Computed values

## LaGeBO$_5$ stillwellite (P3$_1$)
r²SCAN results
static dielectric constant: 11.5

## monoclinic Y$_2$O$_2$(O$_2$) (C2/m)
r²SCAN results
static dielectric constant: 11.6

## trigonal NiGeF$_6$ (P$\bar{3}$1c)
r2SCAN+U and HSE06 results
static dielectric constant: 5.2

## trigonal SrZnO$_2$ (P3$_1$21)
r²SCAN results
static dielectric constant: 14.3

## alpha-Mg$_3$N$_2$
r²SCAN results
static dielectric constant: 9.7

## monoclinic Gd$_4$B$_4$O$_{11}$F$_2$ (C2/c)
r2SCAN and HSE06 results
static dielectric constant: 16.3

## monoclinic Sr$_2$CaMoO$_6$ (P2$_1$/c)
r²SCAN results
static dielectric constant: 22.7

## monoclinic InMoO$_4$F (C2/m)
r²SCAN results
static dielectric constant: 6.0

## tetragonal LiFe(SeO$_3$)$_2$ (I$\bar{4}$2d)
r2SCAN+U and HSE06 results
static dielectric constant: 8.7

## orthorhombic Ba$_2$MgAs$_2$ (Cmc2$_1$)
r2SCAN and r2SCAN+rVV10 results
static dielectric constant: 15.4

## hexagonal Ca$_3$Ir(CN)$_3$ (P6$_3$/m)
r²SCAN results
static dielectric constant: 12.5

## rhombohedral CaGe(BO$_3$)$_2$ (R$\bar{3}$)
r²SCAN results
static dielectric constant: 8.8

## HgP2 (R3m)
r2SCAN and r2SCAN+rVV10 results
static dielectric constant: 17.7

## orthorhombic NiGaAlO$_4$ (Imma)
r2SCAN+U and HSE06 results
static dielectric constant: 9.1

## ZnGa4As4S (R3m)
r²SCAN results
static dielectric constant: 12.6

## orthorhombic ordered Sr$_{0.75}$Ca$_{0.25}$Se (Cmmm)
r2SCAN and r2SCAN+rVV10 results
static dielectric constant: 10.5

## orthorhombic Ba$_2$PO$_3$N (Pnma)
r²SCAN results
static dielectric constant: 15.4

## tetragonal VSbO$_4$ (I4$_1$md)
r2SCAN+U and HSE06 results
static dielectric constant: 12.1

## orthorhombic SrNb$_2$O$_4$ (Pbcm)
r²SCAN results
static dielectric constant: 11.7

## delafossite AgFeO$_2$ (R$\bar{3}$m)
r2SCAN+U and HSE06 results
static dielectric constant: 13.5

## monoclinic ScIrO$_4$ (P2$_1$/c)
PBEsol+U results
static dielectric constant: 34.9

## trigonal BaZrTeO$_6$ (P$\bar{3}$1c)
r²SCAN results
static dielectric constant: 11.5

## Ba7In2Se6F8 (C2/m)
r²SCAN results
static dielectric constant: 14.1

## PdB2O4 (I-42d)
r²SCAN results
static dielectric constant: 6.4